Calculated properties

CaLaIn (P3m1, No. 156) was studied in DFT (r2SCAN), where its imaginary part of the interband dielectric function at 3 eV equals 8.7 and its imaginary part of the interband dielectric function at 5 eV equals 3.7.
CaAuIn4 (Pmma, No. 51) was studied in DFT (r2SCAN), where its imaginary part of the interband dielectric function at 3 eV equals 10 and its imaginary part of the interband dielectric function at 5 eV equals 3.0.
Within DFT (r2SCAN), Pd3ZnIn2 (P4/mmm, No. 123) is found to have an imaginary part of the interband dielectric function at 0.5 eV of 49, an imaginary part of the interband dielectric function at 0.75 eV of 26, an imaginary part of the interband dielectric function at 1 eV of 12, an imaginary part of the interband dielectric function at 1.25 eV of 5.0, an imaginary part of the interband dielectric function at 1.5 eV of 2.9 and an imaginary part of the interband dielectric function at 2 eV of 3.2.
Within DFT (r2SCAN), CaLaCu2 (P2_1/m, No. 11) is found to have an imaginary part of the interband dielectric function at 3 eV of 7.2 and an imaginary part of the interband dielectric function at 5 eV of 4.4.
Within DFT (r2SCAN), Ca4Zn3 (R-3m, No. 166) is found to have an imaginary part of the interband dielectric function at 0.5 eV of 131, an imaginary part of the interband dielectric function at 0.75 eV of 82, an imaginary part of the interband dielectric function at 1 eV of 29, an imaginary part of the interband dielectric function at 1.25 eV of 17, an imaginary part of the interband dielectric function at 1.5 eV of 11 and an imaginary part of the interband dielectric function at 2 eV of 6.5.
La2Pt9Zn (Cmmm, No. 65) was studied in DFT (r2SCAN), where its imaginary part of the interband dielectric function at 3 eV equals 15 and its imaginary part of the interband dielectric function at 5 eV equals 7.2.
Mg3Rh2Pd (P4/mmm, No. 123) was studied in DFT (r2SCAN), where its imaginary part of the interband dielectric function at 3 eV equals 8.2 and its imaginary part of the interband dielectric function at 5 eV equals 4.9.
Within DFT (r2SCAN), Ag3Au4Ga (I4/mmm, No. 139) is found to have an imaginary part of the interband dielectric function at 0.5 eV of 83, an imaginary part of the interband dielectric function at 0.75 eV of 64, an imaginary part of the interband dielectric function at 1 eV of 44, an imaginary part of the interband dielectric function at 1.25 eV of 19, an imaginary part of the interband dielectric function at 1.5 eV of 11 and an imaginary part of the interband dielectric function at 2 eV of 6.4.
Within DFT (r2SCAN), Ag3Au12Sb (P4/mmm, No. 123) is found to have an imaginary part of the interband dielectric function at 3 eV of 8.5 and an imaginary part of the interband dielectric function at 5 eV of 4.8.
Y3Pt12Ga (P4/mmm, No. 123) was studied in DFT (r2SCAN), where its imaginary part of the interband dielectric function at 0.5 eV equals 63, its imaginary part of the interband dielectric function at 0.75 eV equals 41, its imaginary part of the interband dielectric function at 1 eV equals 33, its imaginary part of the interband dielectric function at 1.25 eV equals 23, its imaginary part of the interband dielectric function at 1.5 eV equals 20 and its imaginary part of the interband dielectric function at 2 eV equals 23.
Within DFT (r2SCAN), La2MgPt4Si3 (P-4m2, No. 115) is found to have an imaginary part of the interband dielectric function at 0.5 eV of 70, an imaginary part of the interband dielectric function at 0.75 eV of 50, an imaginary part of the interband dielectric function at 1 eV of 32, an imaginary part of the interband dielectric function at 1.25 eV of 20, an imaginary part of the interband dielectric function at 1.5 eV of 18 and an imaginary part of the interband dielectric function at 2 eV of 12.
Within DFT (r2SCAN), Hf2CN (P4/mmm, No. 123) is found to have an imaginary part of the interband dielectric function at 3 eV of 4.3 and an imaginary part of the interband dielectric function at 5 eV of 7.0.
Within DFT (r2SCAN), Th6Cd7 (Pbam, No. 55) is found to have an imaginary part of the interband dielectric function at 0.5 eV of 126, an imaginary part of the interband dielectric function at 0.75 eV of 92, an imaginary part of the interband dielectric function at 1 eV of 73, an imaginary part of the interband dielectric function at 1.25 eV of 57, an imaginary part of the interband dielectric function at 1.5 eV of 45 and an imaginary part of the interband dielectric function at 2 eV of 27.
Within DFT (r2SCAN), ZrNb2B4 (Immm, No. 71) is found to have an imaginary part of the interband dielectric function at 0.5 eV of 53, an imaginary part of the interband dielectric function at 0.75 eV of 43, an imaginary part of the interband dielectric function at 1 eV of 39, an imaginary part of the interband dielectric function at 1.25 eV of 32, an imaginary part of the interband dielectric function at 1.5 eV of 25 and an imaginary part of the interband dielectric function at 2 eV of 22.
Rh2Zn2Al7 (C2/m, No. 12) was studied in DFT (r2SCAN), where its imaginary part of the interband dielectric function at 0.5 eV equals 62, its imaginary part of the interband dielectric function at 0.75 eV equals 46, its imaginary part of the interband dielectric function at 1 eV equals 46, its imaginary part of the interband dielectric function at 1.25 eV equals 44, its imaginary part of the interband dielectric function at 1.5 eV equals 37 and its imaginary part of the interband dielectric function at 2 eV equals 30.
Ca2PdAl3 (P6_3/mmc, No. 194) was studied in DFT (r2SCAN), where its imaginary part of the interband dielectric function at 3 eV equals 9.4 and its imaginary part of the interband dielectric function at 5 eV equals 6.3.
ScTiIrGa (P4mm, No. 99) was studied in DFT (r2SCAN), where its imaginary part of the interband dielectric function at 3 eV equals 14 and its imaginary part of the interband dielectric function at 5 eV equals 12.
Within DFT (r2SCAN), Y2ScMg (P4/mmm, No. 123) is found to have an imaginary part of the interband dielectric function at 3 eV of 9.7 and an imaginary part of the interband dielectric function at 5 eV of 4.4.
Within DFT (r2SCAN), CaCuIn6 (P4/mmm, No. 123) is found to have an imaginary part of the interband dielectric function at 0.5 eV of 90, an imaginary part of the interband dielectric function at 0.75 eV of 57, an imaginary part of the interband dielectric function at 1 eV of 47, an imaginary part of the interband dielectric function at 1.25 eV of 36, an imaginary part of the interband dielectric function at 1.5 eV of 46 and an imaginary part of the interband dielectric function at 2 eV of 29.
ScMoRh6 (P4/mmm, No. 123) was studied in DFT (r2SCAN), where its imaginary part of the interband dielectric function at 0.5 eV equals 62, its imaginary part of the interband dielectric function at 0.75 eV equals 57, its imaginary part of the interband dielectric function at 1 eV equals 57, its imaginary part of the interband dielectric function at 1.25 eV equals 59, its imaginary part of the interband dielectric function at 1.5 eV equals 66 and its imaginary part of the interband dielectric function at 2 eV equals 41.
Y3Ni2PdAl3 (P-62m, No. 189) was studied in DFT (r2SCAN), where its imaginary part of the interband dielectric function at 0.5 eV equals 50, its imaginary part of the interband dielectric function at 0.75 eV equals 39, its imaginary part of the interband dielectric function at 1 eV equals 33, its imaginary part of the interband dielectric function at 1.25 eV equals 20, its imaginary part of the interband dielectric function at 1.5 eV equals 13 and its imaginary part of the interband dielectric function at 2 eV equals 18.
Within DFT (r2SCAN), BaSrGa2 (P4/mmm) is found to have an imaginary part of the interband dielectric function at 0.5 eV of 29, an imaginary part of the interband dielectric function at 0.75 eV of 25, an imaginary part of the interband dielectric function at 1 eV of 24, an imaginary part of the interband dielectric function at 1.25 eV of 20, an imaginary part of the interband dielectric function at 1.5 eV of 19 and an imaginary part of the interband dielectric function at 2 eV of 14.
YPd5Au2 (Pbam, No. 55) was studied in DFT (r2SCAN), where its imaginary part of the interband dielectric function at 0.5 eV equals 55, its imaginary part of the interband dielectric function at 0.75 eV equals 44, its imaginary part of the interband dielectric function at 1 eV equals 44, its imaginary part of the interband dielectric function at 1.25 eV equals 35, its imaginary part of the interband dielectric function at 1.5 eV equals 29 and its imaginary part of the interband dielectric function at 2 eV equals 18.
Within DFT (r2SCAN), SrMgZn2Al2 (P-3m1, No. 164) is found to have an imaginary part of the interband dielectric function at 0.5 eV of 47, an imaginary part of the interband dielectric function at 0.75 eV of 27, an imaginary part of the interband dielectric function at 1 eV of 14, an imaginary part of the interband dielectric function at 1.25 eV of 11, an imaginary part of the interband dielectric function at 1.5 eV of 24 and an imaginary part of the interband dielectric function at 2 eV of 33.
Within r2SCAN+rVV10, Y6Sb3TeSe2 (C2/m) is found to have an imaginary part of the interband dielectric function at 0.5 eV of 14, an imaginary part of the interband dielectric function at 0.75 eV of 4.0, an imaginary part of the interband dielectric function at 1 eV of 1.9, an imaginary part of the interband dielectric function at 1.25 eV of 1.3, an imaginary part of the interband dielectric function at 1.5 eV of 2.7 and an imaginary part of the interband dielectric function at 2 eV of 4.4.
Sr2NiAgN (P4/mmm, No. 123) was studied in DFT (r2SCAN), where its imaginary part of the interband dielectric function at 3 eV equals 7.0 and its imaginary part of the interband dielectric function at 5 eV equals 2.7.
Within r2SCAN+rVV10, PdPtAuTe4 (Imma, No. 74) is found to have an imaginary part of the interband dielectric function at 3 eV of 10 and an imaginary part of the interband dielectric function at 5 eV of 8.2.
Within DFT (r2SCAN), Y2PdAg3 (Pmm2, No. 25) is found to have an imaginary part of the interband dielectric function at 0.5 eV of 56, an imaginary part of the interband dielectric function at 0.75 eV of 46, an imaginary part of the interband dielectric function at 1 eV of 38, an imaginary part of the interband dielectric function at 1.25 eV of 24, an imaginary part of the interband dielectric function at 1.5 eV of 20 and an imaginary part of the interband dielectric function at 2 eV of 9.0.
Within DFT (r2SCAN), Hf6ZrNb (Amm2, No. 38) is found to have an imaginary part of the interband dielectric function at 0.5 eV of 86, an imaginary part of the interband dielectric function at 0.75 eV of 65, an imaginary part of the interband dielectric function at 1 eV of 47, an imaginary part of the interband dielectric function at 1.25 eV of 39, an imaginary part of the interband dielectric function at 1.5 eV of 34 and an imaginary part of the interband dielectric function at 2 eV of 22.
CaNiGa2 (Cmcm) was studied in DFT (r2SCAN), where its imaginary part of the interband dielectric function at 0.5 eV equals 44, its imaginary part of the interband dielectric function at 0.75 eV equals 44, its imaginary part of the interband dielectric function at 1 eV equals 29, its imaginary part of the interband dielectric function at 1.25 eV equals 20, its imaginary part of the interband dielectric function at 1.5 eV equals 17 and its imaginary part of the interband dielectric function at 2 eV equals 12.
Ca4MgZn3 (R-3m, No. 166) was studied in DFT (r2SCAN), where its imaginary part of the interband dielectric function at 0.5 eV equals 42, its imaginary part of the interband dielectric function at 0.75 eV equals 15, its imaginary part of the interband dielectric function at 1 eV equals 7.3, its imaginary part of the interband dielectric function at 1.25 eV equals 4.8, its imaginary part of the interband dielectric function at 1.5 eV equals 4.3 and its imaginary part of the interband dielectric function at 2 eV equals 12.
Pd2TiSi (Cmcm) was studied in DFT (r2SCAN), where its imaginary part of the interband dielectric function at 0.5 eV equals 34, its imaginary part of the interband dielectric function at 0.75 eV equals 27, its imaginary part of the interband dielectric function at 1 eV equals 31, its imaginary part of the interband dielectric function at 1.25 eV equals 33, its imaginary part of the interband dielectric function at 1.5 eV equals 33 and its imaginary part of the interband dielectric function at 2 eV equals 25.